Al<sub>3</sub>Ta [I4/mmm, no. 139], added Ta atom, on the Al sublattice, displacing the host Al, D0_22 type; RPBE + dilute-defect thermodynamics (remark: not checked against measurements; a host atom left its site as it relaxed; may not be converged with the cell's size); effective formation energy at low temperature (stoichiometric crystal) 5.04 eV
SiTi [Pnma, no. 62], added Ti atom, kick-out configuration on an Si site; RPBE + dilute-defect thermodynamics (remark: not checked against measurements; it's magnetic in only some functionals); effective formation energy at low temperature (stoichiometric crystal) 5.54 eV
Al8Mo3 [C2/m], added Mo atom, having taken the site of one Al, which it pushed off, cell with β = 101°; PBEsol + dilute-defect thermodynamics (remark: not checked against measurements); effective formation energy at low temperature (stoichiometric crystal) 5.45 eV